Calculated properties

[HSE06] 4H-silicon carbide (P6_3mc), Ge_{Si}–B_{C} center, 4H polytype, charge 0, spin 1/2, on the hexagonal site of Si and the quasi-cubic site of C, about C1 symmetry, nucleus: B with 3 Si at 1.91 to 1.98 Å and 1 Ge at 2.01 Å, part of the defect and with the most spin: ¹¹B quadrupolar coupling constant C_Q = 2.14 MHz, asymmetry parameter η = 0.32, atomic spin population (Voronoi partitioning) = 0.310 electrons, s-orbital spin population in the atom's PAW sphere = 0.009 electrons, integrated p spin density inside the atomic PAW sphere = 0.178 electrons